HSE06 gives a neutral vacancy on the Bi sublattice (VBi) (site 1 of 2) in La8SiBi5 (space group I-4) (28-atom simulation cell, with respect to the elemental phases) (remark: doubtful: it includes the strain energy of another functional's geometry) a defect formation energy of 3.55 eV.
r²SCAN+rVV10 gives a neutral vacancy on the Sn sublattice (VSn) (site 1 of 3) in Sr2CaZn3Sn4 (space group P-4m2) (30-atom simulation cell, with respect to the elemental phases) (remark: doubtful: it includes the strain energy of another functional's geometry) a defect formation energy of 0.88 eV.
HSE06 predicts that a neutral Mo-on-Se antisite defect (MoSe) (next to 4 Mo) in Chevrel-phase YMo6Se8 (30-atom simulation cell, with respect to the elemental phases) (remark: doubtful: it includes the strain energy of another functional's geometry) has a defect formation energy of 4.28 eV.
PET-OMat-S (machine-learned potential) gives a neutral Ti-on-Nb antisite defect (TiNb) in TiNbF6 (space group Fm-3m) (32-atom simulation cell, with respect to the elemental phases) a defect formation energy of -2.71 eV.
SevenNet-l3i5 (machine-learned potential) predicts that a neutral Si-on-Au antisite defect (SiAu) in YAuSi (space group Pnma) (24-atom simulation cell, with respect to the elemental phases) (remark: doubtful: it relaxed to a cell whose proportions differ from the given one's by over 8%) has a defect formation energy of 0.59 eV.
BEEF-vdW gives a neutral vacancy on the Pd sublattice (VPd) in MoPd12 (space group Im-3) (26-atom supercell, Pd-rich conditions) (remark: doubtful: it includes the strain energy of another functional's geometry) a defect formation energy of 1.01 eV.
r²SCAN gives a neutral vacancy on the Ta sublattice (VTa) in Ta2Nb5 (space group C2/m) (28-atom supercell, Nb-rich conditions) a defect formation energy of 3.12 eV.
mBEEF predicts that a neutral vacancy on the Al sublattice (VAl) (site 2 of 3) in Ni2AgAl3 (space group P3m1) (24-atom simulation cell, with respect to the elemental phases) (remark: doubtful: it includes the strain energy of another functional's geometry) has a defect formation energy of 1.99 eV.
PET-OMat-S (machine-learned potential) gives a neutral Al-on-La antisite in LaRuPd2Al4 (space group R-3m) (32-atom cell, from the pure elements) a defect formation energy of 2.86 eV.
r²SCAN+rVV10 predicts that a neutral Sn-on-S antisite defect (SnS) (site 3 of 7) in Pb4Sn3S7 (space group Imm2) (28-atom simulation cell, with respect to the elemental phases) has a defect formation energy of 2.74 eV.
r²SCAN gives a neutral vacancy on the La sublattice (VLa) in LaRuIn5 (space group P4/mmm) (28-atom simulation cell, with respect to the elemental phases) a defect formation energy of 3.49 eV.
r²SCAN+D3(BJ) gives a neutral vacancy on the Ga sublattice (VGa) (site 5 of 8) in Ga8TeSe5S2 (space group P3m1) (48-atom simulation cell, with respect to the elemental phases) a defect formation energy of 2.56 eV.
HSE06 predicts that a neutral vacancy on the Pt sublattice (VPt) (site 1 of 5) in Pt5Ni3Si8 (space group Pm) (32-atom simulation cell, with respect to the elemental phases) (remark: doubtful: it includes the strain energy of another functional's geometry) has a defect formation energy of 2.39 eV.
LDA gives a neutral vacancy on the Bi sublattice (VBi) (site 1 of 2) in Bi3InTe6 (space group Cmc2_1) (40-atom simulation cell, with respect to the elemental phases) (remark: doubtful: it includes the strain energy of another functional's geometry) a defect formation energy of 1.48 eV.
r²SCAN predicts that a neutral vacancy on the Sn sublattice (VSn) (site 1 of 6) in Sn3Ge2 (space group Cm) (30-atom supercell, Ge-rich conditions) has a defect formation energy of 1.89 eV.
PBEsol predicts that a neutral Bi-on-Sn antisite defect (BiSn) in LaSnBi2 (space group P4/mmm) (32-atom simulation cell, with respect to the elemental phases) has a defect formation energy of -0.05 eV.
HSE06 predicts that a neutral Bi-on-S antisite defect (BiS) (site 2 of 3) in Bi3AsS3 (space group P2_1/m) (28-atom simulation cell, with respect to the elemental phases) (remark: doubtful: it includes the strain energy of another functional's geometry) has a defect formation energy of 1.84 eV.
BEEF-vdW gives a neutral Ba vacancy in BaPt2As2 (space group I4/mmm) (25-atom cell, from the pure elements) (remark: doubtful: it includes the strain energy of another functional's geometry) a defect formation energy of 3.77 eV.
r²SCAN gives a neutral In interstitial in Mg7In (space group C2/m) (32-atom cell, Mg-rich) a defect formation energy of 1.76 eV.
PBEsol predicts that a neutral Ti-on-W antisite in TiWB2 (space group Pmc21) (32-atom cell, from the pure elements) has a defect formation energy of -0.63 eV.
r²SCAN+D3(BJ) gives a neutral vacancy on the Pt sublattice (VPt) in RhPt2 (space group I4/mmm) (27-atom supercell, Pt-rich conditions) a defect formation energy of 1.14 eV.
r²SCAN gives a neutral Mg vacancy (next to 10 Mg and 2 Nb) in Mg14NbBi (space group P-6m2) (48-atom cell, from the pure elements) a defect formation energy of 1.43 eV.
PBEsol predicts that a neutral vacancy on the Al sublattice (VAl) in NbNi2Al (space group P6_3/mmc) (32-atom simulation cell, with respect to the elemental phases) has a defect formation energy of 3.37 eV.
PET-OMat-S (machine-learned potential) predicts that a neutral vacancy on the Ti sublattice (VTi) (site 3 of 3) in ZrTi3C3N (space group R3m) (32-atom simulation cell, with respect to the elemental phases) has a defect formation energy of 6.51 eV.
PBEsol predicts that a neutral vacancy on the Ta sublattice (VTa) in TaRuGe (space group P-6m2) (36-atom simulation cell, with respect to the elemental phases) has a defect formation energy of 3.16 eV.
LDA predicts that a neutral vacancy on the Hf sublattice (VHf) (site 1 of 2) in Hf2ZrTiS8 (space group P3m1) (36-atom simulation cell, with respect to the elemental phases) (remark: doubtful: it includes the strain energy of another functional's geometry) has a defect formation energy of 7.36 eV.
LDA predicts that a neutral C-on-N antisite defect (CN) in Ti8C3N2 (space group C2/m) (26-atom simulation cell, with respect to the elemental phases) (remark: doubtful: it includes the strain energy of another functional's geometry) has a defect formation energy of 2.71 eV.
PET-MAD-S 1.6 (machine-learned potential) gives a neutral Al-on-Sb antisite defect (AlSb) in GaAl2As2Sb (space group Imm2) (30-atom simulation cell, with respect to the elemental phases) a defect formation energy of 2.48 eV.
PBEsol predicts that a neutral vacancy on the Al sublattice (VAl) in Ca5Ag2Al (space group Fmmm) (32-atom simulation cell, with respect to the elemental phases) has a defect formation energy of 0.99 eV.
r²SCAN+rVV10 gives a neutral Si-on-Ir antisite defect (SiIr) (site 1 of 3) in Ca2TaIr4Si3 (space group P-4m2) (30-atom simulation cell, with respect to the elemental phases) (remark: doubtful: it includes the strain energy of another functional's geometry) a defect formation energy of 2.25 eV.
r²SCAN+D3(BJ) gives a neutral Sb vacancy (site 2 of 4) in In3Ga4Sb7 (space group I-4m2) (28-atom cell, from the pure elements) a defect formation energy of 2.56 eV.
SevenNet-0 (machine-learned potential) predicts that a neutral In-on-Ga antisite defect (InGa) (site 1 of 4) in InGa4AlSb6 (space group Pm) (24-atom simulation cell, with respect to the elemental phases) has a defect formation energy of 0.10 eV.